Simulation summary

Q: What does r2SCAN+rVV10 give for a random alloy of Mo0.949Sn0.051S2 (space group R3m)?
A: The heat of formation is -0.91 eV atom⁻¹.

Task: estimate the r²SCAN result for the (100) surface of CdZnGe2As4 (space group I-4) (ending in 2 As over CdZnGe2, from the bulk band edges).
Answer: IP 4.90 eV

Task: estimate the r2SCAN with HSE06 band edges result for Cl on O's site in Ca3MgO4 (space group Cmmm) (site 4h at 0.26 0 0.5, in the growth that favours it most) (remark: further charges may be stable).
Answer: E_form at the VBM (q = +1) -2.40 eV

Q: What does r2SCAN with HSE06 band edges give for a Ba interstitial in BaTi5O11 (space group P2_1/c, monoclinic)?
A: The number of unpaired electrons per defect of charge +2 is 0.00 and the number of unpaired electrons per defect of charge +1 is 1.

Task: estimate the r2SCAN+rVV10 result for Nb3S2 (space group I4/mmm).
Answer: energy of exfoliation 34.5 meV/Å^2, E_exfol/atom 77 meV/atom, single-layer electronic density of states at the Fermi energy 0.33 per eV per atom, Φ_monolayer 4.14 eV and vertical distance between the top and bottom atoms of a layer 5.26 angstrom

Q: What does r²SCAN give for the (100) surface of ZrFe2Zn20 (space group Fd-3m) (ending in half a plane of Fe2Zn2 over Zn)?
A: The surface energy per unit area is 1.41 J/m2.

Task: estimate the r2SCAN with HSE06 band edges result for P on Si's site in Ca2ZrTiSi2O10 (space group P-1) (in the growth that favours it most) (remark: further charges may be stable).
Answer: E_form at the VBM (q = +1) -3.38 eV and E_form at the VBM (q = 0) 0.47 eV

Task: estimate the r²SCAN result for a random alloy of (Mo0.75Cr0.25)2B (space group I4/mcm, tetragonal) (remark: The cell didn't keep the structure that is given, since the atoms of one kind of site moved 0.13 Å together, so its values are those of a distorted form).
Answer: ΔH_mix 40.5 meV/atom, regular-solution interaction parameter 0.324 eV per shared site, mass density 8.71 g/cm3 and volume in excess of the Vegard's law prediction 1.1 %

Task: estimate the r2SCAN with HSE06 band edges result for antisite As on the Al sublattice in Al5As3S3 (space group Pmm2, orthorhombic) (Wyck. 1a, frac. coords. 0 0 0) (remark: further charges may be stable).
Answer: luminescence band width at 300 K for capture of an electron by the defect with charge +1 0.28 eV

Q: What does r²SCAN give for a random alloy of Sc0.5Y0.5S (space group Fm-3m, cubic)?
A: The V/N is 19.4 Å3/atom.

Task: estimate the r²SCAN result for a (100)-oriented surface of Ba2Ag(PO4)2 (space group C2/m, monoclinic) (terminated by half a layer of Ag, with O beneath).
Answer: surface relaxation Δz of the outer Ag atoms (relative to the slab center, outward positive) -0.68 angstrom

Task: estimate the r2SCAN+rVV10 with HSE06 band edges result for Y incorporated on the Ba sublattice in rock-salt BaTe (at the chemical potential limit most favorable to the defect).
Answer: formation energy (EF = Eg/2) -0.58 eV

Task: estimate the r2SCAN+rVV10 result for the (11-20) surface of MgCdTeSe (space group R3m) (ending in MgCdTeSe over MgCdTeSe, from the bulk band edges).
Answer: IP 5.44 eV

Q: What does r²SCAN give for a (010)-oriented surface of Mn5Fe3 (space group Cmmm, orthorhombic) (terminated by 4 Mn, with MnFe3 beneath and, on the other side, MnFe3-terminated, with 4 Mn beneath)?
A: The γ_avg is 2.21 J/m2 and the directionally averaged mean tensile surface stress f is -0.2 N/m.

Q: What does HSE06 give for Sn incorporated on the Sb sublattice in SbPO4 (space group P2_1/m, monoclinic)?
A: The (+/0) charge transition level above the VBM is 1.75 eV, the (+/0) charge transition level below the CBM is 3.71 eV, the (0/-) charge transition level above the VBM is 1.99 eV and the (0/-) charge transition level below the CBM is 3.47 eV.

Task: estimate the r2SCAN+rVV10 result for ZnGeF4 (space group C2/c).
Answer: vertical distance between the top and bottom atoms of a layer 4.44 angstrom, repeat distance per layer in the bulk 6.96 angstrom and d_min (interlayer, atom to atom) 3.42 angstrom